DFT results

Crystal	Symmetry	System	Theory	Remark	Result	experiment
CdInGaSe2Te2	#5	-	r2SCAN+D3(BJ)	-	volume per atom 30.7 Å³ per atom	-
ordered KSe0.75S0.25	#156	-	DFT (r2SCAN)	without LO-TO splitting	top zone-centre optical mode 357 cm^-1	-
AgSn2Te3	#71	+3% strain applied along the [010] axis	AM05	-	calculated E_gap 0.00 eV	-
MnCoGa	I4mm	-	DFT (PBEsol)	-	bulk modulus B_0 112 GPa	-
Al3BP3As	#25	(001) plane strained biaxially by -0.75%	DFT (r2SCAN)	-	strain energy 1.077 meV/atom; average in-plane normal stress (+ tensile, − compressive) -1.253 GPa	-
VCo3Ga2	#65	-	DFT (LDA)	-	near-Fermi-level density of states (DOS, window half-width ≈ 0.4 eV) 1.095 states/eV per atom; spin polarisation of the electronic states near the Fermi level 11.49 %; largest single-site spin moment (m_max) 0.359 μB	-
WCo3In2	#123	-	DFT (PBEsol)	-	volume per atom 13.9 Å³ per atom	-
TiMoPtCu	Pmmm	-	DFT (PBEsol)	without LO-TO splitting	top zone-centre optical mode 282 cm^-1	-
LiAuTe2	#156	-	DFT (r2SCAN)	-	calculated E_gap 0.00 eV	-
K4Cu4SeS3	Imm2	-2.4% biaxial strain in the (010) plane	hybrid DFT (HSE06)	-	maximum first-shell bond length around copper 2.365 Å; out-of-plane strain normal to (010) 1.275 %	-
rock-salt barium oxide	-	biaxially strained by +2.4% in the (001) plane, cell otherwise fixed	EV93	-	mean electronic dielectric constant ε_∞ 3.982; polarization-averaged long-wavelength refractive index 1.996; birefringence (n_e − n_o) 0.019	unstrained BaO (rock-salt, Fm-3m): electronic permittivity = 3.8, refractive index = 1.98 (at 589 nm)
W2CuNi	#123	-	WC	-	near-Fermi-level density of states (DOS, window half-width ≈ 0.2 eV) 1.006 states/eV per atom; mean Fermi velocity ⟨v_F⟩ 3.333 10⁵ m/s	-